DFT results

m-HfO<sub>2</sub>, Ru substituting for Hf, charge +1, spin 3/2, about C1 symmetry, nucleus: O with 1 Ru at 2.06 Å and 3 Hf at 2.18 to 2.31 Å, 2.06 Å from the atom with the most spin by DD-PBE0 on HSE06 geometries => a<sub>iso</sub>(¹⁷O) -4.40 MHz, ¹⁷O dipolar hyperfine coupling T (A∥ = a<sub>iso</sub> + 2T) 2.73 MHz, C<sub>Q</sub>(¹⁷O) -3.47 MHz, Voronoi atomic spin population ρ 0.080 electrons
quartz (SiO<sub>2</sub>) [P3<sub>2</sub>21], Pb substituting for Si, charge +1, spin 1/2, about C1 symmetry, nucleus: O with 1 Si at 1.70 Å and 1 Pb at 2.21 Å, with the most spin by PBEsol on HSE06 geometries (remark: HSE06, which gave the structure, may spread the hole too far) => a<sub>iso</sub>(¹⁷O) -15.0 MHz, ¹⁷O dipolar hyperfine coupling T (A∥ = a<sub>iso</sub> + 2T) -70.5 MHz, C<sub>Q</sub>(¹⁷O) -4.59 MHz, Voronoi atomic spin population ρ 0.489 electrons
beta-Ga<sub>2</sub>O<sub>3</sub> [C2/m], Cu substituting for Ga, charge +1, spin 3/2, on the Ga site with 6 O at a mean 2.00 Å, about Cs symmetry, nucleus: O with 3 Ga at 1.86 to 2.08 Å and 1 Cu at 2.03 Å, 2.03 Å from the atom with the most spin, mean of 2 alike by PBEsol on HSE06 geometries (remark: not a gapped ground state in this method) => a<sub>iso</sub>(¹⁷O) -14.1 MHz, ¹⁷O dipolar hyperfine coupling T (A∥ = a<sub>iso</sub> + 2T) -7.93 MHz, C<sub>Q</sub>(¹⁷O) -2.66 MHz, Voronoi atomic spin population ρ 0.145 electrons
rutile GeO<sub>2</sub> [P4<sub>2</sub>/mnm], O vacancy, charge +1, spin 1/2, about C2v symmetry, nucleus: O with 3 Ge at 1.86 to 1.95 Å, 1.86 Å from the atom with the most spin by r2SCAN on HSE06 geometries (remark: this charge is never the stable one; in a test radical the isotropic part was over 25% off the all-electron value) => a<sub>iso</sub>(¹⁷O) -143 MHz, ¹⁷O dipolar hyperfine coupling T (A∥ = a<sub>iso</sub> + 2T) -14.6 MHz
HfSiO4 [I41/amd], P on Si's site, charge -2, spin 1/2, about C1 symmetry, nucleus: O with 1 P at 1.80 Å and 2 Hf at 2.03 to 2.08 Å, 1.8 Å from the atom with the most spin by DD-PBE0 on HSE06 geometries (remark: this charge is never the stable one) => a<sub>iso</sub>(¹⁷O) -121 MHz, ¹⁷O dipolar hyperfine coupling T (A∥ = a<sub>iso</sub> + 2T) -19.2 MHz, Voronoi atomic spin population ρ 0.127 electrons
sinoite (Si<sub>2</sub>N<sub>2</sub>O), Cu substituting for Si, charge -1, spin 1, about C1 symmetry, nucleus: O with 1 Si at 1.59 Å and 1 Cu at 1.82 Å, 1.82 Å from the atom with the most spin by DD-PBE0 on HSE06 geometries => a<sub>iso</sub>(¹⁷O) -24.0 MHz, ¹⁷O dipolar hyperfine coupling T (A∥ = a<sub>iso</sub> + 2T) -5.71 MHz, C<sub>Q</sub>(¹⁷O) -3.42 MHz, Voronoi atomic spin population ρ 0.111 electrons
alpha-Al<sub>2</sub>O<sub>3</sub> [R-3c], C substituting for O, charge +1, spin 1/2, about C1 symmetry, nucleus: O with 4 Al at 1.83 to 1.99 Å, 2.51 Å from the atom with the most spin by DD-PBE0 on HSE06 geometries (remark: this charge is never the stable one) => a<sub>iso</sub>(¹⁷O) -23.2 MHz, ¹⁷O dipolar hyperfine coupling T (A∥ = a<sub>iso</sub> + 2T) -9.73 MHz, C<sub>Q</sub>(¹⁷O) 2.55 MHz, Voronoi atomic spin population ρ 0.056 electrons
monoclinic ordered Hf<sub>0.5</sub>Zr<sub>0.5</sub>O<sub>2</sub> [Pc], Ge substituting for Hf, polar orthorhombic phase, Hf and Zr in alternate (001) planes, charge +1, spin 1/2, about C1 symmetry, nucleus: O with 1 Ge at 1.89 Å, 1 Zr at 2.39 Å and 1 Hf at 2.60 Å, with the most spin by PBEsol on HSE06 geometries => a<sub>iso</sub>(¹⁷O) -24.2 MHz, ¹⁷O dipolar hyperfine coupling T (A∥ = a<sub>iso</sub> + 2T) -81.3 MHz, C<sub>Q</sub>(¹⁷O) -6.82 MHz, Voronoi atomic spin population ρ 0.533 electrons